Computed values

1. GaAl5N6(10-10) slab (P31m, #157), 14.1 Å film: PBE0@PBE EA 2.3 eV
2. monoclinic GaTe (C2/m, #12), freestanding sheet, 1 layer: PBE0@PBE EA 2.9 eV